Computed values

* SnIn₂Ag (space group Cm): BEEF-vdW formation energy per atom 0.04 eV/atom
* ZnTe (space group P6₃mc), P = 1 GPa: TASK calculated bandgap 2.64 eV; vs measured: ZnTe (F-43m) at ambient pressure: band gap 2.2 eV (approximate)